Calculated properties

* Ag2TeS3 [Cc]: r2SCAN (remark: signs depend on the cell's orientation) Pockels coefficient r42 1.53 pm/V, Pockels coefficient r51 1.43 pm/V, Pockels coefficient r13 0.72 pm/V, Pockels coefficient r23 0.65 pm/V
* KNdGeS4 [P21]: r²SCAN and r²SCAN+rVV10 (remark: signs depend on the cell's orientation) Pockels coefficient r63 -0.17 pm/V, Pockels coefficient r41 -0.05 pm/V
* AgCd2AlTe4 [I-42m]: r²SCAN and r²SCAN+rVV10 (remark: signs depend on the cell's orientation) Pockels coefficient r41 5.14 pm/V, Pockels coefficient r63 4.45 pm/V
* Cd2BeO3 [Cmc21]: r2SCAN (remark: signs depend on the cell's orientation) Pockels coefficient r33 -3.25 pm/V, Pockels coefficient r13 2.40 pm/V, Pockels coefficient r51 1.69 pm/V, Pockels coefficient r23 0.96 pm/V, Pockels coefficient r42 0.58 pm/V
* BaAu2SnSeS3 [P1]: r²SCAN and r²SCAN+rVV10 (remark: signs depend on the cell's orientation) Pockels coefficient r53 -1.49 pm/V, Pockels coefficient r62 -1.44 pm/V, Pockels coefficient r31 -1.32 pm/V, Pockels coefficient r21 -1.24 pm/V, Pockels coefficient r52 -0.98 pm/V, Pockels coefficient r33 0.97 pm/V
* BaAg2SnSeS3 [P1]: r²SCAN and r²SCAN+rVV10 (remark: signs depend on the cell's orientation) Pockels coefficient r62 1.83 pm/V, Pockels coefficient r13 1.74 pm/V, Pockels coefficient r31 1.50 pm/V, Pockels coefficient r23 -1.50 pm/V, Pockels coefficient r42 -0.73 pm/V, Pockels coefficient r51 0.60 pm/V
* BaGaAlO4 [C2]: r2SCAN (remark: signs depend on the cell's orientation) Pockels coefficient r63 0.22 pm/V, Pockels coefficient r12 -0.15 pm/V
* Rb3SmP2S8 [P21]: r²SCAN and r²SCAN+rVV10 (remark: signs depend on the cell's orientation) Pockels coefficient r41 0.06 pm/V, Pockels coefficient r43 0.06 pm/V
* KSr4(BO3)3 [Ama2]: r2SCAN (remark: signs depend on the cell's orientation) Pockels coefficient r42 1.30 pm/V, Pockels coefficient r23 0.78 pm/V, Pockels coefficient r51 -0.58 pm/V, Pockels coefficient r13 -0.54 pm/V, Pockels coefficient r33 -0.10 pm/V
* AgScTe2 [R3m]: r²SCAN and r²SCAN+rVV10 (remark: signs depend on the cell's orientation) Pockels coefficient r33 1.27 pm/V, Pockels coefficient r22 -0.85 pm/V, Pockels coefficient r13 -0.09 pm/V, Pockels coefficient r51 0.07 pm/V
* Ba2Cu2SeSF2 [P4mm]: r2SCAN (remark: signs depend on the cell's orientation) Pockels coefficient r51 0.90 pm/V, Pockels coefficient r13 -0.46 pm/V, Pockels coefficient r33 0.21 pm/V
* CsLiSO3·2H2O [Cm]: r2SCAN (remark: signs depend on the cell's orientation) Pockels coefficient r11 2.38 pm/V, Pockels coefficient r21 -2.34 pm/V, Pockels coefficient r23 -2.04 pm/V, Pockels coefficient r62 -1.99 pm/V, Pockels coefficient r33 1.48 pm/V, Pockels coefficient r42 -1.23 pm/V
* SrAl2O4 [P63]: r2SCAN (remark: signs depend on the cell's orientation) Pockels coefficient r41 0.51 pm/V, Pockels coefficient r33 -0.39 pm/V, Pockels coefficient r13 -0.22 pm/V, Pockels coefficient r51 0.22 pm/V
* CaAs2S4 [P1]: r²SCAN and r²SCAN+rVV10 (remark: signs depend on the cell's orientation) Pockels coefficient r51 -4.65 pm/V, Pockels coefficient r53 -4.29 pm/V, Pockels coefficient r12 -2.82 pm/V, Pockels coefficient r32 2.16 pm/V, Pockels coefficient r21 -1.68 pm/V, Pockels coefficient r42 1.11 pm/V
* CdZnSi2P4 [I-4]: r2SCAN (remark: signs depend on the cell's orientation) Pockels coefficient r41 -2.87 pm/V, Pockels coefficient r63 -2.86 pm/V, Pockels coefficient r51 0.08 pm/V, Pockels coefficient r13 0.07 pm/V
* Ca2AgBiS4 [Fmm2]: r2SCAN (remark: signs depend on the cell's orientation) Pockels coefficient r51 52.9 pm/V, Pockels coefficient r33 38.1 pm/V, Pockels coefficient r13 33.0 pm/V, Pockels coefficient r23 4.02 pm/V, Pockels coefficient r42 1.83 pm/V
* InAlP2Se8 [P222]: r²SCAN and r²SCAN+rVV10 (remark: signs depend on the cell's orientation) Pockels coefficient r41 -3.91 pm/V, Pockels coefficient r52 -2.33 pm/V, Pockels coefficient r63 -1.86 pm/V
* Si2Te3S [Cm]: r²SCAN and r²SCAN+rVV10 (remark: signs depend on the cell's orientation) Pockels coefficient r53 0.38 pm/V, Pockels coefficient r21 -0.36 pm/V, Pockels coefficient r62 -0.20 pm/V, Pockels coefficient r51 -0.18 pm/V
* Mg2CdTeSe2 [Cmc21]: r²SCAN and r²SCAN+rVV10 (remark: signs depend on the cell's orientation) Pockels coefficient r33 -1.52 pm/V, Pockels coefficient r42 1.03 pm/V, Pockels coefficient r23 0.94 pm/V, Pockels coefficient r51 0.85 pm/V, Pockels coefficient r13 0.83 pm/V
* BaZnOTe [P63mc]: r²SCAN and r²SCAN+rVV10 (remark: signs depend on the cell's orientation) Pockels coefficient r33 2.75 pm/V, Pockels coefficient r51 0.40 pm/V, Pockels coefficient r13 0.18 pm/V
* SrCa2(TeO3)3 [P21]: r2SCAN (remark: signs depend on the cell's orientation) Pockels coefficient r41 0.54 pm/V, Pockels coefficient r12 0.26 pm/V
* Ba2LaAlS5 [Cmc21]: r²SCAN and r²SCAN+rVV10 (remark: signs depend on the cell's orientation) Pockels coefficient r23 -1.80 pm/V, Pockels coefficient r42 -1.55 pm/V, Pockels coefficient r33 -0.86 pm/V, Pockels coefficient r13 0.48 pm/V, Pockels coefficient r51 0.45 pm/V
* MgInGaSe4 [I-4]: r²SCAN and r²SCAN+rVV10 (remark: signs depend on the cell's orientation) Pockels coefficient r63 -3.62 pm/V, Pockels coefficient r41 -3.02 pm/V, Pockels coefficient r13 0.91 pm/V, Pockels coefficient r51 0.82 pm/V
* AlPS4 [I-4]: r2SCAN (remark: signs depend on the cell's orientation) Pockels coefficient r41 2.75 pm/V, Pockels coefficient r63 2.74 pm/V, Pockels coefficient r51 0.61 pm/V, Pockels coefficient r13 0.44 pm/V
* Cu3TaTeS3 [R3m]: r2SCAN (remark: signs depend on the cell's orientation) Pockels coefficient r33 -1.18 pm/V, Pockels coefficient r13 1.08 pm/V, Pockels coefficient r51 0.84 pm/V, Pockels coefficient r22 0.06 pm/V
* Ag3SnF7 [Cm]: r2SCAN (remark: signs depend on the cell's orientation) Pockels coefficient r53 -0.84 pm/V, Pockels coefficient r31 0.64 pm/V, Pockels coefficient r13 -0.62 pm/V, Pockels coefficient r33 -0.25 pm/V
* LiSrPO4 [P61]: r2SCAN (remark: signs depend on the cell's orientation) Pockels coefficient r33 1.10 pm/V, Pockels coefficient r51 0.25 pm/V, Pockels coefficient r13 -0.15 pm/V, Pockels coefficient r41 -0.15 pm/V
* MgZnSe2 [Pmc21]: r²SCAN and r²SCAN+rVV10 (remark: signs depend on the cell's orientation) Pockels coefficient r33 -1.01 pm/V, Pockels coefficient r42 0.59 pm/V, Pockels coefficient r23 0.55 pm/V, Pockels coefficient r13 0.54 pm/V, Pockels coefficient r51 0.46 pm/V
* PS3F [Pc]: r²SCAN and r²SCAN+rVV10 (remark: signs depend on the cell's orientation) Pockels coefficient r31 -0.73 pm/V, Pockels coefficient r53 -0.62 pm/V, Pockels coefficient r23 0.47 pm/V, Pockels coefficient r13 -0.31 pm/V
* CuBeGaSe3 [Cm]: r2SCAN (remark: signs depend on the cell's orientation) Pockels coefficient r13 0.62 pm/V, Pockels coefficient r42 0.39 pm/V, Pockels coefficient r23 0.35 pm/V, Pockels coefficient r51 0.20 pm/V
* Nb12WO33 [C2]: r2SCAN (remark: signs depend on the cell's orientation) Pockels coefficient r52 -0.37 pm/V, Pockels coefficient r63 0.01 pm/V
* CrO3 [Ama2]: r²SCAN and r²SCAN+rVV10 (remark: signs depend on the cell's orientation) Pockels coefficient r51 -3.15 pm/V, Pockels coefficient r13 -0.85 pm/V, Pockels coefficient r42 0.81 pm/V, Pockels coefficient r33 0.37 pm/V, Pockels coefficient r23 -0.02 pm/V